Si in P6_3/mmc, glide on (0001) with slip vector 1/3[2-1-10], shuffle-set slip by PBEsol on r2SCAN geometries (remark: not checked against measurements) → unstable stacking fault energy (relaxed only along the normal) 1621 mJ/m²
gaseous dichlorobis(cyclopentadienyl)titanium (TiCp2Cl2), Ti atom (bonded to 2 Cl and 10 C), isolated-molecule calculation by RPBE ΔSCF on r2SCAN+rVV10 geometries (remark: less sure for a transition metal in a compound) → core-level Ti 2p3/2 binding-energy shift (relative to Ti bonded to 4 Cl in gaseous TiCl4) -2.41 eV
reaction MoH2Cp2* + O* → MoH2(Cp)* + cyclo[CH(O)CHCHCHCH]* on Mo(110) precovered with 6.8 O per nm², slab area 1.75 × 10⁻¹⁴ cm² per cell by r2SCAN+rVV10//rev-vdW-DF2 (remark: the same calculation in rev-vdW-DF2 missed its lab check on clean surfaces' barriers; the saddle has no imaginary mode on a rigid slab; the barrier may be too low, as DFT didn't follow the whole path; DFT didn't follow the whole path) → activation barrier from the separately adsorbed reactants 1.40 eV
hydrogenated amorphous silicon carbonitride (SiCN:H) with 39% H (modelled as Si36N22C28H54), reaction Si-C + CH3OH → Si-OCH3 + H-C of one molecule with one Si-C bond, at one 1.9 Å bond picked as typical, with the attacked Si bonded to 1 N and 3 C, and the leaving C to 1 H and 3 Si at angles of 104°, 110° and 121° to the bond by transition-state theory on r2SCAN+rVV10 (remark: not checked against measurements; the glass is a bond-switching model; may be several orders of magnitude too high; no tunnelling or back reaction) → log10 of the rate constant in s⁻¹ (once the molecule is beside the bond, 25 °C) -41.2, log10 of the rate per bond in s⁻¹ (in equilibrium with the gas at 1 bar, 25 °C) -41.3
surface reaction Cu(C2H5)* + H* = Cu* + C2H6* on the (111) facet of Cu by harmonic transition-state theory on optB88-vdW//rev-vdW-DF2 (remark: the same calculation in rev-vdW-DF2 missed its lab check on barriers; the saddle is only one stage's, and another may be higher; DFT didn't follow the whole path) → log10 of the forward rate constant in s⁻¹ (200 °C, per site at unit coverages) 5.5, log10 of the forward rate constant in s⁻¹ (300 °C, per site at unit coverages) 6.8, log10 of the forward rate constant in s⁻¹ (400 °C, per site at unit coverages) 7.7, log10 of the backward rate constant in s⁻¹ (300 °C, per site at unit coverages) 0.9
bare Ru(0001) surface, H2 adsorbed on a full inhibitor layer of trimethoxy(propyl)silane (bound by Si(nPr)(OMe)3 → SiC6H15O3* + ½ H2; 1.9 per nm²), 1.57 nm² of surface per supercell by optB88-vdW//r2SCAN+rVV10 (remark: r2SCAN+rVV10 missed its lab check on layers' densities and losses; the adsorbed molecule has a nearly broken bond; the reference surface relaxed to a lower form) → molecular adsorption energy (negative if bound) -0.16 eV
gas-phase dissociation AlMe2(SiCl3) → AlMe(SiCl3) + CH3 by B2GP-PLYP-D3(BJ)//ωB97X-D3(BJ) (remark: not checked against measurements) → bond dissociation energy at 0 K 3.39 eV
amorphous InGaZnO_x (In/Ga/Zn molar ratio 2/2/1), O atom (bonded to 1 In, 2 Ga and 1 Zn at 1.88 to 2.34 Å), pristine structure from quench run 3 by r2SCAN with semicore states (remark: such values missed their lab check; a learned potential made the glass) → quadrupole coupling C_Q of ¹⁷O 3.66 MHz
clean TiN(100), C atom (in CH3O2S; bonded to 3 H and S) of reacted MeSO3H (split into CH3O2S (on Ti) and OH (on Ti)), at a coverage of 0.86/nm² by r2SCAN on r2SCAN+rVV10 geometries (remark: other products may be lower; the hole is probably overscreened in this small cell) → Bader charge of C (with the core hole, counting its charge) -1.15 e, adsorbate's gain of Bader electrons with the core hole (which overstates the charge transfer) 0.48
SiO2 on Si(001) (model 3), added F atom (bonded to 1 Si at 1.59 Å; 0.3 Å into the amorphous SiO2 from the interface) at a Si dangling bond (backed by two Si and one O) with added F (charge 0; 0.2 Å into the Si from the interface) in a stack by HSE06 (remark: one small model of the interface) → intrinsic-atomic-orbital (IAO) charge of F (ground state) -0.54 e
anatase (O2Ti), H(i)–N(O) pair, defect charge of 0 by r2SCAN → Bader charge of O (mean over 2 atoms 3.3 Å from the defect's centre) -1.17 e, Bader charge of Ti (one atom 3.5 Å from the defect's centre) 2.32 e
an isolated pair of neutral Be and Co atoms, lowest electronic state found, head-on collision, by centre-of-mass energy by scalar-relativistic Hartree-Fock (remark: not checked against measurements) → distance of closest approach (at 10 eV) 1.216 Å, distance of closest approach (at 30 eV) 0.909 Å, distance of closest approach (at 100 eV) 0.659 Å, distance of closest approach (at 300 eV) 0.4641 Å, distance of closest approach (at 1000 eV) 0.2899 Å, distance of closest approach (at 3000 eV) 0.1751 Å